formula; symmetry; case; method; remark; result
silicon (100)-(2×1) surface with one NH2 group and one hydrogen atom per dimer and the groups lined up on one side of the row; -; band of the bend of SiH bonded to three Si (4 modes per cell) at the reacting site before the step N-H* + MoO2Cl2 → N-MoO2Cl* + HCl, simulation cell of 1.2 nm²; rev-vdW-DF2; not checked against measurements; infrared intensity (per cell, field normal to the surface) 0.9 km/mol
hydroxylated monoclinic HfO2(-111), with 2.3 terminal OH and 2.3 bridging OH per nm²; -; etch step *Hf + *OH + HF(g) + HF(g) → *Hf-F + HF(g) + H2O(g) (HF turning OH into H2O, with a second HF as the proton's relay), 1.31 nm² cell; r²SCAN+rVV10; "not checked against measurements; a better way to the gas may need less; no saddle was found"; overall barrier (largest rise from any state to a later one, desorption included) 2.53 eV
wurtzite aluminum nitride; -; H interstitial defect complexed with a C substitutional on N (H_{i}–C_{N}), charge +1, Cs symmetry, local vibrational mode: the highest of 2, mainly a stretch of C-H; RPBE at r²SCAN's lattice; -; harmonic wavenumber 2895 cm-1
wurtzite GaN; P63mc; Mn on Ga's site next to interstitial F, charge +2, spin 1/2, about Cs symmetry, nucleus: Ga with 4 N at 1.92 to 2.01 Å, 3.04 Å from the atom with the most spin, mean of 2 alike; DD-PBE0 on HSE06 geometries; "may be spin-contaminated; the isotropic part lacks core polarization"; "isotropic ⁶⁹Ga hyperfine coupling a 31.4 MHz; axial ⁶⁹Ga hyperfine coupling b (A∥ = a + 2b) 2.86 MHz"
pristine Ti(0001); -; ordered monolayer of the carboxylic acid C5H10O2 (R-COOH → RCOO* + ½ H2, R = butyl), packing density 5.39 molecules/nm², 2 per supercell; rev-vdW-DF2; "this kind of calculation missed its lab check; r2SCAN+rVV10's magnetism here may be an artefact; a carboxylate has bent over, and binds through its carbon too; without spin, though the layer may be magnetic"; monolayer thickness (from the uncoated surface's top atom to the molecules', not counting H) 6.2 Å
trigonal ditantalum nitride (Ta2N); P-31m; He diffusing interstitially, highest-energy TS for 3D migration, He coordination: 4 Ta + 3 N; r2SCAN; -; "Bader charge of He -0.15 e; Bader volume of He 3.7 Å³"
sinoite (disilicon dinitride oxide); -; P substitutional on Si complexed with a P substitutional on Si (P_{Si}–P_{Si}), charge -1, spin 1/2, about C1 symmetry, nucleus: P with 1 O at 1.62 Å and 1 N at 1.73 Å, part of the defect and with the most spin; r²SCAN on HSE06 geometries; "this charge is never the stable one; the isotropic part lacks core polarization"; "isotropic ³¹P hyperfine coupling a 368 MHz; axial ³¹P hyperfine coupling b (A∥ = a + 2b) 294 MHz"
bare Cu(111); -; "surface Cu atom (bonded to 9 Cu, and to Al of the adsorbate; level with the adsorbate-free surface's top heavy atom; one of 2 alike) beside intact adsorbed AlMe2(OiPr), coverage 0.67 per nm²"; PBEsol ΔSCF on r²SCAN+rVV10 geometries; its lab check passed, but had no case like this; "core-level Cu 2p3/2 binding energy (from the Fermi level, calibrated to one measured line) 932.72 eV; core-level Cu 2p3/2 binding-energy shift (relative to the substrate's own line) -0.09 eV"
C2H6 on the Al/Ru-terminated (110) surface of RuAl; -; -; detailed balance with unit sticking on optB88-vdW//rev-vdW-DF2; the same calculation in rev-vdW-DF2 missed its lab check on binding energies; "log10 of the desorption rate constant in s⁻¹ (200 °C) 10.7; log10 of the desorption rate constant in s⁻¹ (300 °C) 11.4; log10 of the desorption rate constant in s⁻¹ (400 °C) 11.8"
TiSi2(131) (C54 structure) with mixed Si/Ti termination and subsurface interstitial H; -; axes a < b < c, the most weakly bound atom of an adsorbed layer of 9.5 H atoms/nm² (7 per cell), with the others left on the surface, most stable site up to 2.15 Å deep; rev-vdW-DF2; -; "largest displacement of a host atom (in the cell, from all its H atoms together) 0.65 Å; strain energy of the host lattice (in the cell, from all its H atoms together) 0.89 eV"
Cu substituting for Si at the coincidence interface of Si-terminated CoSi2(111) with N-terminated wurtzite AlN(000-1); -; substituting on the most open Si site, one solute atom per 1.10 nm², matched at 9:13 surface cells, rotated by 13.9°, AlN strained by 0.7% and 0.7%; r2SCAN; "not checked against measurements; an idealized interface, with no sites tried inside the AlN"; segregation energy from a substitutional site in bulk CoSi2 (negative if bound) -0.54 eV
4H-silicon carbide; -; F interstitial defect complexed with a Be substitutional on Si (F_{i}–Be_{Si}), 4H polytype, charge 0, spin 1/2, on the hexagonal site of Si, about Cs symmetry, nucleus: F with 1 C at 1.48 Å and 1 Be at 1.52 Å, part of the defect, 2.29 Å from the atom with the most spin; HSE06; in a test radical the isotropic part was over 25% off the all-electron value; "principal ¹⁹F hyperfine value (smallest in size) 427 MHz; principal ¹⁹F hyperfine value (middle in size) 427 MHz; principal ¹⁹F hyperfine value (largest in size) 538 MHz; core-polarization part of the isotropic ¹⁹F hyperfine coupling -14.5 MHz"
rearranged form of bare β-Ga2O3(010), then modified (O replaced by 2 F: 0.7 per nm²); -; recoil ejection of GaF from the surface, 16.23 eV recoil along the outward surface normal applied to GaF as a unit, bridging ligands included, 3 Ga-O and 1 F-Ga surface bonds, Ga 0.53 Å beneath the topmost atom, 1.37 nm² supercell, T = 0 K, single MD trajectory; r²SCAN molecular dynamics; -; "rise of the GaF (at 87.95 fs) 3.51 Å; rise of the GaF (at 106.66 fs) 4.03 Å; rise of the GaF (at 123.94 fs) 4.51 Å"
face-centered cubic gold; -; diffusion of the Mo_{Au}-V_{Au} complex, path: the lowest for long-range travel; r2SCAN; the same calculation in PBEsol missed its lab check; "migration volume (positive if pressure raises the barrier) 4.0 Å³; slope of the migration barrier with tensile biaxial strain in the (111) plane (minimum over orientations) -34 meV/%; slope of the migration barrier with tensile biaxial strain in the (111) plane (maximum over orientations) -8 meV/%; slope of the migration barrier with tensile strain under uniaxial stress along [100] (minimum over orientations) -63 meV/%; slope of the migration barrier with tensile strain under uniaxial stress along [100] (maximum over orientations) 28 meV/%"
aqueous cleavage of the Ge-Si bond of Ge(OH)2-Si on an edge of a ten-atom cage cut from silicon and capped with H, as on a (100) face, with Si elsewhere (a cluster model of SiGe) by OH⁻; -; with 3 extra explicit water molecules and 1 M etchant, via an associative route; ωB97M-V/C-PCM//B3LYP-D4; "this method missed its lab check; no saddle was found, so a constrained structure stands in for it"; Gibbs energy of the second transition state relative to the separated reactants (Ge-Si breaks, 25 °C) 37.6 kJ/mol
molybdenum (Mo); Im-3m; periodically ordered alloy containing 1 Re_Mo per 16 Mo lattice sites, Mo15Re cell in Pm-3m, no net charge, uniaxial-stress tension in [100], other stress components zero; r2SCAN; -; "strain energy (at 13.8% tensile strain) 261.3 meV/atom; strain energy (at 15% tensile strain) 294.3 meV/atom"
N_O defect near the interface of SiO2 with the polar faces of Al0.25Ga0.75N; -; depth 5.5 Å in a-SiO2 from interface 2 with the N face (000-1) of Al0.25Ga0.75N, site with 2 Si neighbours; HSE06; one site in one model; "net spin moment (charge state 0) 1 μB; length of the N atom's shortest bond, to Si (charge state 0) 1.685 Å; intrinsic atomic orbital (IAO) charge of the N atom (charge state 0) -0.79 e; largest Hirshfeld spin of one atom, on N (charge state 0) 0.76 μB"
the reaction N2O* → N2* + O* on Ru(0001) precovered with 1.3 dmpd per nm²; -; 1.59 nm² cell, dmpd: 2,4-dimethylpentadienyl; RPBE//rev-vdW-DF2; "the clean surface's value is doubtful; the clean surface's cell may differ in width"; energy of the transition state less that on the clean surface, both relative to the gas -0.15 eV
bimolecular gas-phase abstraction step NH2 + SiH2I2 → NH3 + SiHI2; -; -; CCSD(T)//ωB97X-D3(BJ); "the same calculation in ωB97M-V missed its lab check on activation energies; its basis overbinds saddles with such heavy atoms, so the barrier is probably too low"; activation enthalpy at 298 K (from separated reactants, doublet path) 11.9 kJ/mol
pristine Pt(111); -; ordered monolayer of the carboxylic acid C3H6O2 (R-COOH → RCOO* + ½ H2, R = ethyl), packing density 5 molecules/nm², 1 per supercell; rev-vdW-DF2; not checked against measurements; "reaction energy per molecule (from the uncoated surface and the gas, negative if favourable) -0.45 eV; reaction energy per area (from the uncoated surface and the gas, negative if favourable) -2.3 eV/nm²; work function of the uncoated surface 5.99 eV"
wurtzite-type AlN with calcium substituted on 8.33% and hafnium on 8.33% of the cation sites; -; (0001) film with εxx = εyy = +1% in the film plane, one Al40Ca4Hf4N48 SQS supercell, all dipoles reversed together via the layered hexagonal structure; r2SCAN; "the same calculation in r2SCAN+rVV10 missed its lab check; real films switch at far lower fields"; "intrinsic coercive field from the path's steepest slope (forward) 28.0 MV/cm; intrinsic coercive field from the path's steepest slope (backward) 26.6 MV/cm"
hydroxyl-terminated α-Al2O3(0001) at a bridging OH coverage of 15.3 nm⁻²; -; "C atom (in a molecule with no bond to the surface; bonded to 3 H and C; one of 2 alike) of intact adsorbed tricarbonyl(2,3-dimethylbutadiene)ruthenium, at a coverage of 0.73/nm²"; HSE06 ΔSCF on r²SCAN+rVV10 geometries; not checked against measurements; core-level C 1s binding-energy shift (relative to C bonded to 3 H and C in gaseous Ru(dmbd)(CO)3) -1.64 eV
bixbyite yttrium oxide; -; Sb substitutional on Y (Sb_{Y}), S = 1/2 center of charge +1 and roughly C3 symmetry, on the Y site coordinated by 6 O at 2.28 Å on average; DD-PBE0 on HSE06 geometries; this charge is never the stable one; "net spin on all the O atoms 0.67 electrons; net spin on all the Sb atoms 0.28 electrons; net spin on all the Y atoms 0.06 electrons"
the reaction SiH4* → SiH3* + H* on Si-terminated CoSi2(111) precovered with 9.9 Cl per nm²; -; 1.12 nm² cell; harmonic transition-state theory on r²SCAN+rVV10//rev-vdW-DF2; "the same calculation in rev-vdW-DF2 missed its lab check on clean surfaces' barriers; the surface itself rearranges; the layer has a lower arrangement that the search missed; the layer rearranges into a higher form than its reference, and a lower one may exist; may include a further rebuilding of the surface"; "log10 of the forward rate constant in s⁻¹ (200 °C) -10.5; log10 of the forward rate constant in s⁻¹ (300 °C) -6.9; log10 of the forward rate constant in s⁻¹ (400 °C) -4.3"